Calculated properties

We ran GGA-PBE on tetragonal Ta₂O₅ in No. 139 (remark: doubtful: it includes the strain energy of another functional's geometry) and found that its formation enthalpy is -2.83 eV atom⁻¹. In experiments on Ta2O5 (β, orthorhombic), the formation enthalpy is -3.0283 eV/atom. We ran r²SCAN on GeSi3O8 in P312 (P312 order with 50% unlike pairs) and found that its formation enthalpy is -2.68 eV atom⁻¹. When tetragonal PbSnF₂Br₂ in No. 99 is calculated with PET-MAD-S 1.6 (machine-learned potential), the formation enthalpy is -1.80 eV atom⁻¹. We ran LDA on tetragonal Ti₂GeSi in No. 123 and found that its formation enthalpy is -0.57 eV atom⁻¹.